First-principles data

With HSE06, we obtain for Ge_I[0] (next to 1 Ge and 2 Sr) in a sheet of SrGe2I6 (relative to the pure elements, supercell of 27 atoms) (remark: doubtful: it includes the strain energy of another functional's geometry) an E_form of 4.2 eV.
With SevenNet-l3i5 (machine-learned potential), we obtain for Se_O (site 1 of 9) in CaSiO3-walstromite (1 out of 36) an energy of substitution of 5.0 eV.
Calculations on a (10-11) slab of Sc4S [R-3m, #166] (film 5.8 angstroms in thickness) with r2SCAN yield an avg. NN distance r_NN of 2.739 Å.
With OFR2, we obtain for O substituting for N (site 2 of 2) in Al8C3N4 [R-3m] (1 in 12) a density of states within about 0.4 eV of the Fermi energy of 0.096 states/eV per atom.
Calculations on Sb_Ge in Ga3Co4Ge [R3, #146] (1 out of 4) with r2SCAN (remark: doubtful: two programs disagree under PBEsol) yield a total spin moment per cell of 12.96 Bohr magnetons.
Calculations on Sn_As (site 3 of 3) in ordered InP0.25As0.75 [P222_1, #17] (1 out of 12) with SOGGA yield a theoretical HOMO-LUMO gap of 0.000 eV.
Calculations on Cl substituting for S (next to 2 Hg and 2 Zn) in MgHg3Zn2S6 [Cm] (1 in 18) with PET-OMat-S+D3(BJ) (machine-learned potential) yield an energy of substitution of -0.5 eV.
Calculations on the (010) surface of orthorhombic BeSiN2 [Pna21] (8.6 Å film) with HSE06 yield a theoretical energy band gap of 4.8 eV.
With HSE06, we obtain for InNa5O4 [Pmmn, #59] a theoretical largest energy gap near the Fermi level of 3.318 eV and a theoretical HOMO-LUMO gap of 3.318 eV.
With HSE06, we obtain for S substituting for Te in Ag3TaSe2Te2 [Cmm2] (1 in 8) a theoretical largest energy gap near the Fermi level of 2.105 eV and a theoretical HOMO-LUMO gap of 2.105 eV.
Calculations on a (10-10) slab of Zn2MgO3 [P-3m1, #164] (film 10.4 angstroms in thickness) with rigid-ion Morse (force field) yield a surface energy per unit area of 2.8 J m⁻².
Calculations on Ni5Ti3 [Amm2, #38] with MEAM (force field) yield a volume per atom of 13 Å3/atom.
With TM, we obtain for Al_Ga in GaNiV4C2 [P-6m2, #187] (1 out of 4) a density of states within about 0.4 eV of the Fermi energy of 0.611 states/eV per atom.
Calculations on ZnRhCoB [P2_1, #4] with HSE06 yield a theoretical energy band gap of 0.0 eV.
With PBEsol, we obtain for a (100) slab of CoRhP [P4/nmm, #129] (film 3.5 angstroms in thickness) a density of states within about 0.2 eV of the Fermi energy of 1.002 states/eV per atom, a degree of spin polarisation around E_F of -43.94 % and a max. atomic spin moment m_s of 0.721 Bohr magnetons.
With EAM (force field), we obtain for Al2CuAg2 [R3m, #160] an incompressibility of 105 GPa.
Calculations on a (100) slab of Ag2Au5Pd2 [C2/m, #12] (film 8.5 angstroms in thickness) with PBEsol yield a density of states within about 0.2 eV of the Fermi energy of 0.272 states/eV per atom.
Calculations on Nb substituting for Pd in PdSe2 [Pa-3] (1 in 8) with PBEsol (remark: doubtful) yield an energy of substitution of -0.6 eV.
Calculations on a film with its surfaces parallel to the (001) planes of CuAg4 (film thickness ~9 Å, {111}-oriented with respect to the parent cubic axes, Au in place of the outermost Ag) with r2SCAN yield a work function of 5.0 eV.
With r2SCAN, we obtain for Si_N (site 1 of 5) in Al5InN5As [P3m1, #156] (1 out of 15) a density of states within about 0.4 eV of the Fermi energy of 0.062 states/eV per atom.
Calculations on SnHfSSe3 [Pm, #6] with rVV10 yield a volume per atom of 26 Å3/atom.
Calculations on a film with its surfaces parallel to the (010) planes of Pt2Ti (≈8 Å thick, Pt → Ag substitution at the outermost Pt sites) with WC yield a density of states within about 0.2 eV of the Fermi energy of 0.807 states/eV per atom, a degree of spin polarisation around E_F of 13.05 % and a max. atomic spin moment m_s of 1.039 Bohr magnetons.
Calculations on VAl2Cl8 [C2/c] with LDA yield a max. atomic spin moment m_s of 2.778 Bohr magnetons.
Calculations on the (311) surface of L12 Pt3Sn [Pm-3m] (7.2 Å film) with vdW-DF2 yield a theoretical energy band gap of 0.0 eV.
With PBEsol, we obtain for Sb substituting for Pt in CsHPtF6 [C2] (1 in 4) a total spin moment per cell of 1 Bohr magnetons and a max. atomic spin moment m_s of 0.267 Bohr magnetons.
Calculations on a (010) slab of AuBaSbTe3 [P2_1/m, #11] (film 6.7 angstroms in thickness) with HSEsol yield a theoretical energy band gap of 1.1 eV.
With MACE-MPA-0 (machine-learned potential), we obtain for AuAlSeS [Cm] an incompressibility of 71 GPa.
With PBEsol+SOC, we obtain for a (100) slab of CuPd2Fe [I4/mmm, #139] (film 5.8 angstroms in thickness) a density of states within about 0.2 eV of the Fermi energy of 1.000 states/eV per atom, a max. atomic spin moment m_s of 3.252 Bohr magnetons and a maximum absolute site-resolved orbital moment m_orb of 0.116 Bohr magnetons.
With MACE-MPA-0 (machine-learned potential), we obtain for NiCo2Fe9Mn3 [Cm, #8] an incompressibility of 87 GPa.
Calculations on the (010) surface of Sc2Au6In [C2/m] (15.0 Å film) with r2SCAN yield a work function of 4.5 eV.
Calculations on half-Heusler RhHfAs with PBEsol yield a volume per atom of 18 Å3/atom.
With BEEF-vdW, we obtain for Gd_Ca in ilmenite-type SnCaO3 (dopant: Gd, 25%) (remark: doubtful) a total spin moment per cell of 6.816 Bohr magnetons and a max. atomic spin moment m_s of 6.673 Bohr magnetons.